DFT results

formula	system	method	remark	result
amorphous oxide with a metal composition of In:Ga:Zn = 1:3:2	O atom (bonded to 1 Ga and 2 Zn; 3.33 Å from the defect) at an O vacancy with one H 2.1 Å away (charge -1; as H on metal; the missing O was bonded to 1 In, 1 Ga and 1 Zn; the metals nearest to the vacant site are Zn at 1.5 Å, Ga at 1.6 Å, In at 2.4 Å, Ga at 3.1 Å and Zn at 3.3 Å)	DFT (r2SCAN)	such values missed their lab check; a learned potential made the glass; the structure isn't a minimum in HSE06; metals trap two of the electrons, and in HSE06 such forms are almost never as stable as charge +1	quadrupole coupling C_Q of ¹⁷O 5.49 MHz; field-gradient asymmetry η 0.52
amorphous oxide with a metal composition of In:Ga:Zn = 5:1:6	O atom (bonded to 2 In and 2 Zn; 3.22 Å from the defect) at an O vacancy with one H 2.6 Å away (charge -1; as H on metal; the missing O was bonded to 2 In and 2 Zn; the metals nearest to the vacant site are In at 1.6 Å, In at 1.9 Å, Zn at 2.6 Å, Zn at 2.7 Å and Zn at 2.9 Å)	LAK on r2SCAN geometries	such values missed their lab check; a learned potential made the glass; it may ionize in a larger cell; metals trap two of the electrons, and in HSE06 such forms are almost never as stable as charge +1	quadrupole coupling C_Q of ¹⁷O 2.03 MHz
amorphous oxide with a metal composition of In:Ga:Zn = 1:4:1	O atom (bonded to 3 Ga; 3.49 Å from the defect) at an O vacancy (charge +2; the missing O was bonded to 3 Ga; nearest metals Ga at 2.4 Å, Ga at 2.7 Å, Ga at 2.9 Å, Ga at 3.3 Å and Ga at 3.5 Å)	LAK on r2SCAN geometries	such values missed their lab check; a learned potential made the glass	quadrupole coupling C_Q of ¹⁷O 6.01 MHz
a-In$_2$O$_3$	O atom (bonded to 4 In at 2.11 to 2.41 Å), defect-free, quenched sample 6	HSE06 on r2SCAN geometries	such values missed their lab check; a learned potential made the glass	quadrupole coupling C_Q of ¹⁷O 4.00 MHz
amorphous Ga-Zn-O with Ga:Zn = 1:2	O atom (bonded to 2 Ga and 2 Zn; 2.47 Å from the defect) at an O vacancy holding one H (charge +1; as H on metal; the missing O was bonded to 1 Ga and 3 Zn; nearest metals Ga at 1.8 Å, Zn at 2.3 Å, Zn at 2.4 Å, Zn at 2.5 Å and Zn at 3.6 Å)	LAK on r2SCAN geometries	such values missed their lab check; a learned potential made the glass	quadrupole coupling C_Q of ¹⁷O -2.09 MHz
amorphous Ga-Zn oxide (Ga:Zn = 1:1)	O atom (bonded to 2 Ga and 1 Zn; 2.85 Å from the defect) at an O vacancy holding one H (charge +1; as H on metal; the missing O was bonded to 1 Ga and 3 Zn; nearest metals Ga at 1.9 Å, Zn at 2.1 Å, Zn at 2.7 Å, Ga at 2.8 Å and Zn at 3.1 Å)	DFT (r2SCAN)	such values missed their lab check; a learned potential made the glass	quadrupole coupling C_Q of ¹⁷O 5.52 MHz; field-gradient asymmetry η 0.55
amorphous In-Zn oxide (In:Zn = 2:1)	O atom (bonded to 3 In and 1 Zn; 1.74 Å from the defect) at interstitial H (charge -1; as a hydroxyl; nearest metals In at 2.4 Å, In at 2.5 Å, In at 2.6 Å, Zn at 2.6 Å and In at 2.9 Å)	LAK on r2SCAN geometries	such values missed their lab check; a learned potential made the glass; the structure isn't a minimum in HSE06; it may ionize in a larger cell; metals trap two of the electrons, and in HSE06 such forms are almost never as stable as charge +1; includes a lasting rearrangement of the glass	quadrupole coupling C_Q of ¹⁷O -1.98 MHz
amorphous Ga-Zn-O with Ga:Zn = 2:1	O atom (bonded to 2 Ga and 1 Zn; 3.21 Å from the defect) at interstitial H (charge +1; as a hydroxyl; nearest metals Ga at 2.4 Å, Ga at 2.4 Å, Ga at 2.6 Å, Ga at 2.9 Å and Ga at 2.9 Å)	LAK on r2SCAN geometries	such values missed their lab check; a learned potential made the glass; includes a lasting rearrangement of the glass	quadrupole coupling C_Q of ¹⁷O 5.24 MHz
amorphous In-Ga-O with In:Ga = 3:1	O atom (bonded to 2 In and 1 Ga; 2.90 Å from the defect) at an O vacancy (charge +2; the missing O was bonded to 3 In; nearest metals In at 2.5 Å, In at 2.6 Å, In at 2.9 Å, Ga at 3.1 Å and In at 3.2 Å)	DFT (r2SCAN)	such values missed their lab check; a learned potential made the glass; includes a lasting rearrangement of the glass	quadrupole coupling C_Q of ¹⁷O 3.94 MHz; field-gradient asymmetry η 0.20
amorphous In-Ga-O with In:Ga = 1:1	O atom (bonded to 2 In and 2 Ga at 1.94 to 2.21 Å) (the lower in coupling of 2 such), defect-free, quenched sample 8	DFT (r2SCAN)	such values missed their lab check; a learned potential made the glass	quadrupole coupling C_Q of ¹⁷O 2.60 MHz; field-gradient asymmetry η 0.29
amorphous In-Ga-O with In:Ga = 1:5	O atom (bonded to 1 In and 2 Ga at 1.80 to 2.18 Å) (the highest in coupling of 3 such), defect-free, quenched sample 4	DFT (r2SCAN)	such values missed their lab check; a learned potential made the glass	quadrupole coupling C_Q of ¹⁷O 5.31 MHz; field-gradient asymmetry η 0.44
amorphous In-Ga-O with In:Ga = 1:2	O atom (bonded to 1 In and 2 Ga; 2.81 Å from the defect) at an O vacancy holding one H (charge -1; as H on metal; the missing O was bonded to 3 Ga; nearest metals Ga at 2.0 Å, Ga at 2.0 Å, Ga at 2.6 Å, In at 3.2 Å and Ga at 3.3 Å)	LAK on r2SCAN geometries	such values missed their lab check; a learned potential made the glass; metals trap two of the electrons, and in HSE06 such forms are almost never as stable as charge +1	quadrupole coupling C_Q of ¹⁷O 5.24 MHz
amorphous In-Ga-Zn oxide (In:Ga:Zn = 2:1:2)	O atom (bonded to 3 In; 2.59 Å from the defect) at an O vacancy holding two H (charge 0; as two H on metals; the missing O was bonded to 3 In and 1 Zn; nearest metals In at 2.0 Å, Zn at 2.1 Å, In at 2.2 Å, In at 2.3 Å and Zn at 3.6 Å)	LAK on r2SCAN geometries	such values missed their lab check; a learned potential made the glass	quadrupole coupling C_Q of ¹⁷O 3.86 MHz
amorphous In-Zn-O with In:Zn = 1:3	O atom (bonded to 4 Zn; 3.94 Å from the defect) at an O vacancy (charge 0; the missing O was bonded to 3 In and 1 Zn; nearest metals In at 1.8 Å, In at 2.0 Å, Zn at 2.5 Å, In at 2.7 Å and In at 3.5 Å)	LAK on r2SCAN geometries	such values missed their lab check; a learned potential made the glass; it may ionize in a larger cell	quadrupole coupling C_Q of ¹⁷O 2.12 MHz
amorphous Ga2O3	O atom (bonded to 3 Ga at 1.85 to 2.21 Å), defect-free, quenched sample 5	DFT (r2SCAN)	such values missed their lab check; a learned potential made the glass	quadrupole coupling C_Q of ¹⁷O 6.79 MHz; field-gradient asymmetry η 0.09
amorphous In-Zn-O with In:Zn = 1:2	O atom (bonded to 3 In and 1 Zn at 1.90 to 2.21 Å), defect-free, quenched sample 5	HSE06 on r2SCAN geometries	such values missed their lab check; a learned potential made the glass	quadrupole coupling C_Q of ¹⁷O -2.47 MHz
amorphous oxide with a metal composition of In:Ga:Zn = 2:3:1	O atom (bonded to 2 In and 1 Ga at 1.85 to 2.14 Å), defect-free, quenched sample 4	HSE06 on r2SCAN geometries	such values missed their lab check; a learned potential made the glass	quadrupole coupling C_Q of ¹⁷O 4.92 MHz
amorphous oxide with a metal composition of In:Ga:Zn = 10:1:1	O atom (bonded to 3 In; 3.55 Å from the defect) at an O vacancy holding two H (charge +2; as one H on metal and a hydroxyl; the missing O was bonded to 3 In and 1 Ga; nearest metals Ga at 1.8 Å, In at 2.2 Å, In at 2.5 Å, In at 2.8 Å and In at 3.6 Å)	LAK on r2SCAN geometries	such values missed their lab check; a learned potential made the glass; includes a lasting rearrangement of the glass	quadrupole coupling C_Q of ¹⁷O 3.39 MHz
amorphous oxide with a metal composition of In:Ga:Zn = 4:1:1	O atom (bonded to 3 In and 1 Ga; 3.70 Å from the defect) at interstitial H (charge +1; as a hydroxyl; nearest metals In at 2.4 Å, In at 2.6 Å, In at 2.7 Å, Ga at 2.8 Å and Ga at 2.8 Å)	HSE06 on r2SCAN geometries	such values missed their lab check; a learned potential made the glass; includes a lasting rearrangement of the glass	quadrupole coupling C_Q of ¹⁷O 3.05 MHz
amorphous Ga-Zn-O with Ga:Zn = 1:5	O atom (bonded to 2 Ga and 2 Zn; 3.23 Å from the defect) at an O vacancy holding one H (charge -1; as H on metal; the missing O was bonded to 4 Zn; nearest metals Zn at 1.6 Å, Zn at 1.7 Å, Zn at 1.7 Å, Zn at 2.2 Å and Zn at 3.5 Å)	HSE06 on r2SCAN geometries	such values missed their lab check; a learned potential made the glass; metals trap two of the electrons, and in HSE06 such forms are almost never as stable as charge +1	quadrupole coupling C_Q of ¹⁷O 2.51 MHz
amorphous In-Ga-Zn oxide (In:Ga:Zn = 1:3:6)	O atom (bonded to 4 Zn; 3.11 Å from the defect) at an O vacancy (charge 0; the missing O was bonded to 1 In, 1 Ga and 2 Zn; nearest metals Zn at 1.6 Å, Zn at 1.7 Å, In at 2.2 Å, Ga at 2.4 Å and Zn at 2.8 Å)	HSE06 on r2SCAN geometries	such values missed their lab check; a learned potential made the glass	quadrupole coupling C_Q of ¹⁷O 2.91 MHz
amorphous oxide with a metal composition of In:Ga:Zn = 2:1:1	O atom (bonded to 3 In; 2.97 Å from the defect) at an O vacancy (charge +2; the missing O was bonded to 2 In, 1 Ga and 1 Zn; nearest metals In at 2.1 Å, Ga at 2.4 Å, In at 2.7 Å, Zn at 2.7 Å and In at 3.5 Å)	LAK on r2SCAN geometries	such values missed their lab check; a learned potential made the glass	quadrupole coupling C_Q of ¹⁷O 4.41 MHz
amorphous InGaZnO$_4$ generated with a cooling rate of 3 K/ps	O atom (neighbours Ga at 1.86 Å (which has 4 O), Ga at 1.87 Å (5 O), In at 2.17 Å (6 O); 2.9 Å from the defect) at an O vacancy holding one H (charge +1; as H on metal; the missing O was bonded to 1 In, 1 Ga and 1 Zn; nearest metals Zn at 1.8 Å, In at 2.0 Å, Ga at 2.5 Å, Ga at 3.3 Å and In at 3.7 Å)	DFT (r2SCAN)	such values missed their lab check; a learned potential made the glass; the sign means little, as η is near 1	quadrupole coupling C_Q of ¹⁷O -4.13 MHz; field-gradient asymmetry η 0.97
amorphous Ga-Zn-O with Ga:Zn = 5:1	O atom (bonded to 2 Ga and 1 Zn; 3.74 Å from the defect) at an O vacancy holding one H (charge -1; as H on metal; the missing O was bonded to 3 Ga; nearest metals Ga at 1.9 Å, Ga at 2.0 Å, Ga at 2.5 Å, Ga at 2.9 Å and Zn at 3.0 Å)	HSE06 on r2SCAN geometries	such values missed their lab check; a learned potential made the glass; metals trap two of the electrons; includes a lasting rearrangement of the glass	quadrupole coupling C_Q of ¹⁷O 4.70 MHz